First-principles data

We ran r²SCAN on SrRh2GeAs (I4mm) and found that its 450 nm reflectance is 43 %, its 550 nm reflectance is 46 %, its 633 nm reflectance is 51 % and its 650 nm reflectance is 51 %.
We ran r2SCAN+rVV10 on Pt5RhTe12 (C2/m) and found that its nearest-neighbour bond length d(Rh–Te) is 2.66 angstrom and its nearest-neighbour bond length d(Pt–Te) is 2.69 angstrom.
When SrNbNiAs2 (I-4m2) is calculated with r²SCAN, the 4d-projected local density of states at the Fermi level per eV per strontium atom is 0.31, the 4d-projected local density of states at the Fermi level per eV per niobium atom is 1.87, the 3d-projected local density of states at the Fermi level per eV per nickel atom is 0.69, the 4s-projected local density of states at the Fermi level per eV per arsenic atom is 0.022 and the 4p-projected local density of states at the Fermi level per eV per arsenic atom is 0.18.
When IrPd$_{2}$Pt$_{3}$ (C2/m) is calculated with r²SCAN, the 5d-projected local density of states at the Fermi level per eV per iridium atom is 2.01, the 4d-projected local density of states at the Fermi level per eV per palladium atom is 1.31 and the 5d-projected local density of states at the Fermi level per eV per platinum atom is 1.46.
We ran r²SCAN on CrNbPd$_{6}$ (P4/mmm) and found that its formation enthalpy is -0.3 eV atom⁻¹.
We ran r2SCAN+rVV10 on La$_{3}$MgN (Cmmm) and found that its 450 nm reflectance is 50 %, its 550 nm reflectance is 56 %, its 633 nm reflectance is 60 % and its 650 nm reflectance is 61 %.
We ran r²SCAN on MgCu2Au2 (C2/m) and found that its bulk modulus is 126 GPa.
We ran r²SCAN on AlHf$_{3}$Ti$_{2}$ (Cmmm) and found that its magnetic moment is 0.0 Bohr magnetons per atom.
When BaTl$_{3}$ (Cmcm) is calculated with r²SCAN, the bulk modulus is 30 GPa.
We ran r²SCAN on Heusler AlPd$_{2}$Zr and found that its 450 nm reflectance is 35 %, its 550 nm reflectance is 41 %, its 633 nm reflectance is 38 % and its 650 nm reflectance is 39 %.
When K6SrCl8 (Fm-3m) is calculated with r2SCAN+rVV10, the ⟨q$_{Bader}$⟩(K) is 0.85 e, the ⟨q$_{Bader}$⟩(Sr) is 1.60 e and the ⟨q$_{Bader}$⟩(Cl) is -0.84 e.
We ran r²SCAN on Cu$_{2}$NiPdSc$_{4}$ (R$\bar{3}$m) and found that its ⟨q$_{Bader}$⟩(Sc) is 1.52 e, its ⟨q$_{Bader}$⟩(Ni) is -1.70 e, its ⟨q$_{Bader}$⟩(Pd) is -1.81 e and its ⟨q$_{Bader}$⟩(Cu) is -1.28 e.